DFT results

crystal  space group  observed  theory  result
Ag5 N1 O1 P1 Sb1  P1̄  -  r2SCAN+rVV10  ρ 7.99 g/cc; energy relative to competing phases 73 meV atom⁻¹; cohesive energy of the solid 3.68 eV/atom; N(EF) 0.23 per eV per atom
K1 Li1 O8 V4  C2/m  -  r2SCAN+U  ρ 4.13 g/cc
N2 O1 Sr4  Cmc2₁  -  r2SCAN  ρ 4.68 g/cc; energy relative to competing phases 74 meV atom⁻¹; cohesive energy of the solid 4.06 eV/atom
BaNi2Cl6  P-31m  -  r2SCAN+U  ρ 3.35 g/cc; energy relative to competing phases 56 meV atom⁻¹
C1 Fe2 Ge1 Lu1  Cmcm  -  r2SCAN  ρ 9.04 g/cc; cohesive energy of the solid 5.39 eV/atom; N(EF) 0.261 per eV per atom
Cr3 Ru13 Si16  R3  -  r2SCAN  ρ 7.72 g/cc; energy relative to competing phases 17 meV atom⁻¹; cohesive energy of the solid 5.80 eV/atom; N(EF) 0.30 per eV per atom
Bi1 Ga5 Ge2  R3̄m  -  r2SCAN  ρ 6.99 g/cc; energy relative to competing phases 169 meV atom⁻¹; cohesive energy of the solid 2.87 eV/atom; N(EF) 0.43 per eV per atom
CoNiAs  Amm2  -  r2SCAN  ρ 8.73 g/cc; energy relative to competing phases 112 meV atom⁻¹; cohesive energy of the solid 4.19 eV/atom; N(EF) 0.34 per eV per atom
Cs2AuBi  Cmcm  -  r2SCAN  ρ 6.03 g/cc; energy relative to competing phases 31 meV atom⁻¹; cohesive energy of the solid 2.28 eV/atom
Ba3YN3  P21/c  -  r2SCAN+rVV10  ρ 5.53 g/cc; energy relative to competing phases 106 meV atom⁻¹; cohesive energy of the solid 4.59 eV/atom
Mn2 O6 Si1 Sn1  P1̄  -  r2SCAN+U+rVV10  ρ 4.85 g/cc; energy relative to competing phases 65 meV atom⁻¹
Cu6 Sn1  P3  -  r2SCAN  ρ 8.08 g/cc; energy relative to competing phases 32 meV atom⁻¹; cohesive energy of the solid 3.77 eV/atom; N(EF) 0.28 per eV per atom
Al2 Ru1 Si1  R3m  -  r2SCAN  ρ 5.01 g/cc; energy relative to competing phases 198 meV atom⁻¹; cohesive energy of the solid 4.92 eV/atom; N(EF) 0.50 per eV per atom
Ge3N4  Cmcm  Ge3N4 (phase not stated): density 5.25 g/cm³ (300 K)  r2SCAN  ρ 7.01 g/cc; energy relative to competing phases 583 meV atom⁻¹; cohesive energy of the solid 3.98 eV/atom
Be2 Pd1  Fd3̄m  -  PBEsol  ρ 6.99 g/cc; energy relative to competing phases 54 meV atom⁻¹; N(EF) 0.47 per eV per atom
Ba3 O4  I4/mmm  -  r2SCAN  ρ 5.84 g/cc; energy relative to competing phases 6 meV atom⁻¹; cohesive energy of the solid 4.96 eV/atom
Mg1 Te1  F4̄3m  Mg1 Te1 (phase not stated): cohesive energy 132 kcal/mol (four-coordinate structure); Mg1 Te1 (wurtzite, P63mc): density 3.85 g/cm³  r2SCAN+rVV10  ρ 3.78 g/cc; energy relative to competing phases -492 meV atom⁻¹; cohesive energy of the solid 3.19 eV/atom
C1 Pt3 Te1  I4/mmm  -  r2SCAN+rVV10  ρ 14.00 g/cc; energy relative to competing phases 556 meV atom⁻¹; cohesive energy of the solid 5.31 eV/atom; N(EF) 0.54 per eV per atom
In5 O4 Sc1  P4/nmm  -  r2SCAN  ρ 5.76 g/cc; energy relative to competing phases 98 meV atom⁻¹; cohesive energy of the solid 4.38 eV/atom; N(EF) 0.14 per eV per atom
O6 S2 Sr4  P2₁  -  r2SCAN  ρ 3.80 g/cc; energy relative to competing phases 136 meV atom⁻¹; cohesive energy of the solid 4.99 eV/atom
Y6O6Te2ClF  R3m  -  r2SCAN+rVV10  ρ 5.46 g/cc; energy relative to competing phases 82 meV atom⁻¹; cohesive energy of the solid 6.59 eV/atom
O6 Sc1 Ti3  P6̄2m  -  r2SCAN+U  ρ 4.26 g/cc; energy relative to competing phases 191 meV atom⁻¹; N(EF) 0.17 per eV per atom
Cr2 F9 O3 Sc1 W2  R32  -  r2SCAN+U  ρ 5.43 g/cc; energy relative to competing phases 225 meV atom⁻¹
ScMn3Si  Pnma  -  r2SCAN  ρ 4.98 g/cc; energy relative to competing phases 40 meV atom⁻¹; cohesive energy of the solid 4.04 eV/atom; N(EF) 0.63 per eV per atom
Mo1 Ru3  P6̄m2  -  r2SCAN  ρ 11.82 g/cc; energy relative to competing phases 108 meV atom⁻¹; cohesive energy of the solid 6.07 eV/atom; N(EF) 0.97 per eV per atom
Mn2IF3  C2  -  r2SCAN+U  ρ 2.62 g/cc; energy relative to competing phases 173 meV atom⁻¹
Cd1 Co2 In1 Pd2 Sc2  P4mm  -  r2SCAN  ρ 8.23 g/cc; energy relative to competing phases 75 meV atom⁻¹; cohesive energy of the solid 4.13 eV/atom; N(EF) 0.43 per eV per atom
Fe2 Ir1 Ru3 Sn2  Pn3̄m  -  r2SCAN  ρ 11.76 g/cc; energy relative to competing phases 4 meV atom⁻¹; cohesive energy of the solid 5.37 eV/atom; N(EF) 0.20 per eV per atom
CuScO  R3  -  r2SCAN  ρ 5.27 g/cc; energy relative to competing phases 100 meV atom⁻¹; cohesive energy of the solid 5.73 eV/atom; N(EF) 0.25 per eV per atom
AlSn2Se5F  Cmmm  -  r2SCAN+rVV10  ρ 4.66 g/cc; energy relative to competing phases 312 meV atom⁻¹; cohesive energy of the solid 3.53 eV/atom; N(EF) 0.33 per eV per atom
Ga1 Pt3 Ru3  P6₃/m  -  r2SCAN  ρ 15.79 g/cc; energy relative to competing phases 129 meV atom⁻¹; cohesive energy of the solid 5.68 eV/atom; N(EF) 0.91 per eV per atom
Cu2 F6 Sr1  Pnma  -  r2SCAN  ρ 4.61 g/cc; energy relative to competing phases 28 meV atom⁻¹; cohesive energy of the solid 4.27 eV/atom